DFT results

compound, symmetry, functional, magnetic moment per atom [μB/atom]
Ti4Ir3, P-1, r²SCAN, 0.00
ScMoO2, C2/c, r²SCAN+U, 0.00
rhombohedral CdAlSbSe, "R3m, no. 160", r²SCANh, 0.00
orthorhombic Cu2GeS3 (copper germanium sulfide), "Cmc2_1, no. 36", HSE06, 0.00
tetragonal CrTi4N5, "I4/mmm, no. 139", r²SCAN, 0.23
phenacite-type germanium nitride, -, r²SCAN+rVV10, 0.00
chalcopyrite Ga0.5Al0.5N, -, HSE06+D3, 0.00
tetragonal TaPd9Sn2, "P4/mmm, no. 123", r²SCAN, 0.00